Pb6SSe4Te in P3m1, trigonal, +2.4% biaxial strain in (0001), no Poisson relaxation; DFT (r2SCAN); theoretical lowest direct band-gap energy E_dir 0.839 eV
TaCoNiAl5 in Pmm2, orthorhombic; hybrid DFT (HSE06) (remark: without LO-TO splitting); highest-frequency Γ mode without LO–TO splitting 426 1/cm
Ra2Sr2SiGe in P-4m2; DFT (r2SCAN); crystal density 4.743 g/cc; average nearest-neighbor distance ⟨d_NN⟩ 3.452 Å; a 5.649 Å; c 7.987 Å; mean Ra-site bond distance (CN = 4) 3.459 Å
C5H5BrClN in Pca21, orthorhombic, under 2 GPa; DFT (r2SCAN) (remark: doubtful); reciprocal of the direction-averaged inverse hole effective mass 3.205 m_0
Ba6NiMn in P-31c, trigonal; DFT (PBEsol) (remark: not the ground state); single-crystal elastic constant C13 6.28 GPa; single-crystal elastic constant C33 22.97 GPa; single-crystal elastic constant C44 7.14 GPa; maximum atom-resolved spin moment 3.660 Bohr magnetons; ν_VRH 0.237; isotropic aggregate V_P 2.201 km s⁻¹
Na2Hg2CaBi2 in R-3m, rhombohedral, under biaxial strain of +2% in the (0001) plane; DFT (r2SCAN); V/N 30.8 Å^3/atom
ordered Nb2.5Ta0.5W2 in P4/mmm, tetragonal; DFT (r2SCAN); bulk modulus B_0 227 GPa
Li2CaPbCl6 in R3, rhombohedral; PBE0; theoretical band gap E_g 5.94 eV
NaYO2 in I41/amd; hybrid DFT (HSE06); theoretical lowest direct band-gap energy E_dir 6.010 eV
ZnBr2, nanosheet; DFT (PBEsol); average in-plane Young's modulus Y_2D 35.27 N/m
RhCu3Ag2 in Amm2; PBEsol+DMFT; long-time d-shell moment in the paramagnet (maximum over sites) 0.095 Bohr magnetons; maximum instantaneous local moment of a d shell 1.114 Bohr magnetons; quasiparticle mass renormalisation 1.119
wurtzite AlAs in P63mc; PBEsol+D3; CBM effective mass 0.29 m_0 [expt.: AlAs (F-43m): electron mass 0.34 m_e (300 K, density-of-states, per valley)]
ordered Hf0.5Ti0.5MoO5 in P-1, triclinic; hybrid DFT (HSE06); theoretical lowest direct band-gap energy E_dir 3.919 eV
Cu2HgPbS2Te2 in Fmm2, orthorhombic; optB88-vdW; density of states within about 0.2 eV of the Fermi energy 0.416 states/eV per atom
ordered Ti0.5Zr0.5N in C2/m, monoclinic, +0.8% uniaxial strain parallel to [010]; DFT (PBEsol); density of states within about 0.4 eV of the Fermi energy 0.385 states/eV per atom; total energy per atom referenced to zero strain 0.780 meV/atom; axial stress under uniaxial loading (tensile positive) 3.015 GPa
Li2NaTa3O9 in P-3m1, trigonal; hybrid DFT (HSE06); theoretical band gap E_g 3.65 eV
Sn6S5 in C2/m, +0.8% uniaxial strain along [001]; DFT (PBEsol); density of states within about 0.4 eV of the Fermi energy 0.303 states/eV per atom; total energy per atom referenced to zero strain 0.144 meV/atom; axial stress under uniaxial loading (tensile positive) 0.262 GPa
InSnBi in Pnma, orthorhombic; AM05 (remark: doubtful: it includes the strain energy of another functional's geometry); heat of formation 0.04 eV/atom
Cs2NaP in P63/mmc, hexagonal; DFT (LDA) (remark: doubtful: it relaxed to a cell whose proportions differ from the given one's by over 8%); single-crystal elastic constant C13 13.10 GPa; single-crystal elastic constant C33 15.56 GPa; single-crystal elastic constant C44 13.71 GPa; ν_VRH 0.264; isotropic aggregate V_P 2.755 km s⁻¹; v_t (polycrystal) 1.559 km s⁻¹
CdSr2MnO5 in Immm, orthorhombic; DFT (LDA) (remark: not the ground state); V/N 12.8 Å^3/atom
TiNb2Mn3 in P4/mmm, tetragonal; LDA+SOC; maximum atom-resolved spin moment 0.023 Bohr magnetons
BaPd2Si in P63/mmc, on the lattice of BaCu2Si; DFT (PBEsol); density of states within about 0.2 eV of the Fermi energy 0.599 states/eV per atom
VMo5Si2 in P-4m2, tetragonal, at the lattice parameters of VMo5Ge2; TM; theoretical band gap E_g 0.00 eV
Cr2AgS4 in Fd-3m, cubic, spin arrangement: tetrahedral; DFT (PBEsol); net spin moment 0.00 μB per atom